First-principles data

Within PBEsol ΔSCF on r2SCAN+rVV10 geometries, a surface Zr atom (bonded to 8 O; 1.9 Å below the adsorbate-free surface's top heavy atom) beside intact adsorbed HCOOH on hydroxylated monoclinic ZrO2(-111), with 4.5 bridging OH per nm² (coverage 0.75 per nm²) (remark: its lab check passed, but had no case like this; at best metastable, as a reacted form is lower; a bond of the surface opens; less sure for a transition metal in a compound) is found to have a Zr 3d5/2 chemical shift referenced to the substrate's own Zr 3d5/2 line of 0.20 eV.